Calculated properties

* (110)-oriented In surface (Im3̄m, no. 229), thickness t = 15.8 Å: r2SCAN meta-GGA density of states within about 0.2 eV of the Fermi level 0.501 states/eV per atom
* (110)-oriented PtCu surface (P4/mmm, no. 123), thickness t = 9.8 Å: DFT (PBE) (remark: doubtful) density of states within about 0.2 eV of the Fermi level 0.926 states/eV per atom
* fcc Al: DFT (PBEsol) density of states within about 0.2 eV of the Fermi level 0.406 states/eV per atom, mean Fermi velocity 14.29 10⁵ m/s
* (110)-oriented MoTa surface (Pm3̄m, no. 221), thickness t = 9.0 Å: DFT (PBE) density of states within about 0.2 eV of the Fermi level 0.800 states/eV per atom
* (001)-oriented rocksalt HfC surface, thickness t = 14.0 Å: DFT (PBE) density of states within about 0.2 eV of the Fermi level 0.147 states/eV per atom
* (100)-oriented Ni₂YB₂C surface (I4/mmm, no. 139), thickness t = 3.5 Å: RPBE density of states within about 0.2 eV of the Fermi level 0.516 states/eV per atom
* (100)-oriented NbZrHfN₃ surface (P2₁/m, no. 11), thickness t = 16.7 Å: DFT (PBE) density of states within about 0.2 eV of the Fermi level 0.404 states/eV per atom
* CrMoW₂N₄ (Cm, no. 8): r2SCAN meta-GGA density of states within about 0.2 eV of the Fermi level 0.441 states/eV per atom, spin polarisation near the Fermi level 14.93 %, largest spin moment on one atom 2.131 μB
* Cu2NI (I-4m2), (100) surface, 3.5 Å film: DFT-LDA density of states within about 0.2 eV of the Fermi level 0.857 states/eV per atom
* (001)-oriented Ni surface (Fm3̄m, no. 225), thickness t = 6.9 Å: DFT (PBEsol) density of states within about 0.2 eV of the Fermi level 1.778 states/eV per atom, spin polarisation near the Fermi level -82.74 %, largest spin moment on one atom 0.763 μB
* (110)-oriented NiCoFe₂ surface (P4/mmm, no. 123), thickness t = 6.1 Å: DFT (PBEsol) density of states within about 0.2 eV of the Fermi level 0.937 states/eV per atom, spin polarisation near the Fermi level -61.27 %, largest spin moment on one atom 2.869 μB
* (100)-oriented SnCuAg₂ surface (Pmmn, no. 59), thickness t = 7.1 Å: DFT (PBEsol) density of states within about 0.2 eV of the Fermi level 0.335 states/eV per atom
* (100)-oriented CdPtHf₄ surface (C2/m, no. 12), thickness t = 11.5 Å: r2SCAN meta-GGA density of states within about 0.2 eV of the Fermi level 0.959 states/eV per atom
* tetragonal WSi2 (I4/mmm), (100) surface, 8.1 Å film: optB88-vdW density of states within about 0.2 eV of the Fermi level 0.583 states/eV per atom
* (101̄0)-oriented AlGa surface (R3̄m, no. 166), thickness t = 5.0 Å: DFT (PBEsol) (remark: doubtful) density of states within about 0.2 eV of the Fermi level 0.396 states/eV per atom
* (101)-oriented IrCoSi₄ surface (P4/mmm, no. 123), thickness t = 9.6 Å: DFT (PBE) density of states within about 0.2 eV of the Fermi level 0.509 states/eV per atom
* VSnS2Se2 (Pm), sheet, 1 layer: PBE+D3(BJ) density of states within about 0.2 eV of the Fermi level 0.460 states/eV per atom
* (001)-oriented Mo₂W surface (Fmmm, no. 69), thickness t = 20.0 Å: DFT (PBE) density of states within about 0.2 eV of the Fermi level 0.714 states/eV per atom
* φ-In₂Ag: DFT (PBE) density of states within about 0.2 eV of the Fermi level 0.417 states/eV per atom
* In₄Li₅, thin (0001)-oriented layer, thickness ≈ 9 Å, indexed as {111} in the underlying cubic cell: r2SCAN meta-GGA density of states within about 0.2 eV of the Fermi level 0.245 states/eV per atom
* SnCuO2 (P4mm), sheet, 1 layer: DFT-LDA (remark: doubtful) density of states within about 0.2 eV of the Fermi level 0.256 states/eV per atom
* (001)-oriented Al₁₂W surface (Im3̄, no. 204), thickness t = 7.5 Å: DFT (PBEsol) (remark: doubtful: the k-mesh, or the interpolation on it, may be too coarse) density of states within about 0.2 eV of the Fermi level 0.391 states/eV per atom
* Bi₂Sb₂As₃Br₃ (Cm, no. 8), freestanding sheet, thickness of 2 layers: DFT-LDA density of states within about 0.2 eV of the Fermi level 0.240 states/eV per atom
* WNbS₄ (Pm, no. 6), freestanding sheet, layer number N = 1: PW91 density of states within about 0.2 eV of the Fermi level 0.489 states/eV per atom
* TiN, thin (112̄0)-oriented layer, t ≈ 7 Å, outermost Ti atoms replaced with Mo: DFT (PBEsol) density of states within about 0.2 eV of the Fermi level 0.671 states/eV per atom
* InCuO₂ (P3m1, no. 156): r2SCAN meta-GGA density of states within about 0.2 eV of the Fermi level 0.407 states/eV per atom, mean Fermi velocity 1.945 10⁵ m/s
* B2 ScAg (Pm-3m), (110) surface, 9.6 Å film: PBE+SOC density of states within about 0.2 eV of the Fermi level 1.063 states/eV per atom
* HfCo2Si (P4/mmm): DFT (PBEsol) density of states within about 0.2 eV of the Fermi level 0.702 states/eV per atom, mean Fermi velocity 2.917 10⁵ m/s, shear modulus (Hill average) 79.95 GPa, Young's modulus (Hill average) 211.4 GPa, elastic constant C11 276.1 GPa, elastic constant C12 154.2 GPa
* CSi₂ (Imma, no. 74): DFT (PBEsol) density of states within about 0.2 eV of the Fermi level 0.292 states/eV per atom
* WZrN₂ (P6̄m2, no. 187): DFT (PBE) density of states within about 0.2 eV of the Fermi level 0.387 states/eV per atom, mean Fermi velocity 6.039 10⁵ m/s
* Mn3Ge (P63/mmc), (0001) surface, 4.1 Å film: DFT (PBEsol) density of states within about 0.2 eV of the Fermi level 1.024 states/eV per atom, spin polarisation near the Fermi level 31.37 %, largest spin moment on one atom 0.895 μB
* BiCrS2Br2 (Pmm2), sheet, 2 layers: rev-vdW-DF2 density of states within about 0.2 eV of the Fermi level 0.240 states/eV per atom, spin polarisation near the Fermi level 99.98 %, largest spin moment on one atom 2.982 μB